Calculated properties

crystal & symmetry & method & result \\
\hline
400 °C-annealed ZnTe with a CdTe content of 10% and phosphorus doping of 10^19.12 cm⁻³ (growth conditions: 1000 °C, anion share 0.33, 10^0 bar hydrogen) & - & HSE (33% exact exchange) defect energies in mass action & log10 of the free hole concentration p in cm⁻³ 19.12; log₁₀ of the concentration of compensating charges in cm⁻³ 16.74; μ − μ$_{sat}$ -0.163 eV \\
TlCuBeSe$_{2}$ & #67 & r²SCAN+rVV10 & ρ$_{calc}$ 7.13 g/cm3; E$_{compound}$ − E$_{competing}$ phases 38 meV/atom; cohesive energy per atom 3.68 eV per atom \\